crystal & system & method & remark & length of the breaking Ni-C bond in the transition state [Å] & absolute value of the transition-state imaginary frequency, frozen slab [1/cm] & net Bader charge on the adsorbate in the activated complex [e] & E$_{ZPE}$(TS) − E$_{ZPE}$(IS) [eV] \\
\hline
the reaction Ni(cyclo[CCHCHCHCH])(Cp)* → Ni(Cp)* + cyclo[CCHCHCHCH]* on Ni/Si-terminated NiSi(010) (axes b < a < c) & - & rev-vdW-DF2 & the surface itself rearranges; the barrier may be far too high, as the path may not begin at the reactant's lowest pose & 2.58 & 76 & -1.70 & -0.03 \\
reaction Ni(tmeda)(C2H5)Cl* → Ni(tmeda)Cl* + C2H5* on Al-terminated Ni2Al3(10-11) & tmeda: tetramethylethylenediamine & rev-vdW-DF2 & - & 3.22 & 155 & -2.69 & -0.02 \\